First-principles data

Crystal, Case, Functional, Remark, Result
organosilicate glass (SiCOH) with CH3/Si = 1/3 (Si₃₀C₁₀O₅₅H₃₀ model), "reaction Si-CH3 + H2S → Si-SH + CH4 of one molecule with one Si-CH3 bond, attack on Si bonded to 3 O and 1 C, cleaving one 1.84 Å bond to C that carries 3 H and 1 Si, at 109°, 111° and 112° to that bond, site chosen for low TS energy", rev-vdW-DF2 on r2SCAN+rVV10 geometries, the same calculation in r2SCAN+rVV10 missed its lab check on reaction energies; the glass is a bond-switching model, "reaction energy (relative to the gas-phase molecule and pristine glass, by-product in the gas phase, negative if exothermic) -0.59 eV"
bare (111)-oriented platinum surface, "ordered monolayer of the phosphonic acid C8H19O3P (R-PO(OH)2 → RPO3H* + ½ H2, R = octyl), grafting density 4.28 molecules/nm², 2 per simulation cell", rev-vdW-DF2, this kind of calculation missed its lab check; such changes were mostly too negative; includes a rearrangement of the surface, ΔΦ -2.25 eV